First-principles data

We ran PET-OMAD-S (machine-learned potential) on BaCaGa in I4mm, tetragonal (remark: without LO-TO splitting) and found that its ω_max(Γ) is 147 1/cm.

When Mg2PtPd in I4/mmm, tetragonal is calculated with DFT-PBEsol (remark: without LO-TO splitting), the ω_max(Γ) is 330 1/cm.

We ran DFT (LDA) on AlGe2Sb in I-42d (+1.6% biaxial strain in the (001) plane) (remark: without LO-TO splitting) and found that its ω_max(Γ) is 359 1/cm.

We ran DFT-r2SCAN on Ga4PAsSb2 in P-4m2 (remark: without LO-TO splitting) and found that its ω_max(Γ) is 331 1/cm.